DFT results

Task: estimate the DFT (PBE) result for a sheet of Bi2Sb2SeS2Te3.
Answer: electron affinity (EA) 4.8 eV

Task: estimate the DFT (PBEsol) result for a sheet of hafnium diselenide (HfSe2).
Answer: electron affinity (EA) 5.1 eV

Q: What does hybrid DFT (HSE06) give for a sheet of WS2 (+1.2% biaxial strain in its plane)?
A: The electron affinity (EA) is 3.8 eV.

Task: estimate the vdW-DF result for a sheet of ordered Zn0.5Cd0.5Cl2.
Answer: electron affinity (EA) 3.9 eV